{"compound": "amorphous In-Ga-Zn oxide (In:Ga:Zn = 3:2:1)", "system": "In atom (bonded to 6 O; 3.74 Å from the defect) at interstitial H (charge +1; as a hydroxyl; nearest metals Ga at 2.4 Å, Zn at 2.4 Å, Zn at 2.6 Å, In at 2.6 Å and In at 2.7 Å)", "method": "r²SCAN", "remark": "such values missed their lab check, which had only other elements; a learned potential made the glass", "QCC C_Q for In-115 [MHz]": -170, "EFG asymmetry parameter η": 0.68}
{"compound": "amorphous oxide of In and Ga in the atomic ratio 2:1", "system": "In atom (bonded to 5 O and 1 H; to 6 O without the defect; 2.06 Å from the defect) at an O vacancy holding one H (charge +1; as H on metal; the missing O was bonded to 2 In and 1 Ga; nearest metals Ga at 1.9 Å, In at 2.1 Å, In at 2.2 Å, In at 3.4 Å and In at 3.6 Å)", "method": "r²SCAN", "remark": "such values missed their lab check, which had only other elements; a learned potential made the glass", "QCC C_Q for In-115 [MHz]": -212, "EFG asymmetry parameter η": 0.28}